Simulation summary

I2 K1 O6 Rb1 (Pm) / LDA (remark: doubtful: it includes the strain energy of another functional's geometry) / energy of mixing ΔE_mix (reference states: RbIO3 and KIO3, both in space group Pmn21): 0.779 meV/atom